bare (0001)-oriented β-Si3N4 surface, surface N atom (bonded to H and 2 Si; 0.3 Å below the adsorbate-free surface's top heavy atom) beside reacted HBr (split into Br (on Si) and H (on N)), areal coverage of 0.67 per square nanometer
functional: r²SCAN+rVV10
remark: the surface is metastable, as it has a lower form; other products may be lower
bond length d(N-H): 1.01 Å
minimum bond distance r_min(N–Si): 1.71 Å
longest N-Si bond distance: 1.72 Å